First-principles data

Formula & Symmetry & System & Functional & Remark & Eb to the dislocation (q = +1, Eb > 0 attractive) [eV] \\
\hline
Si & Fd-3m & Bi replacing Si at the 90° Lomer dislocation, Burgers vector 1/2⟨110⟩, line along ⟨110⟩, glide plane (001), core structure: 5/7 ring, one defect per 15.4 Å of line & r²SCAN & this method missed its lab check; the crystal between the cell's cores is strongly sheared & 0.98 \\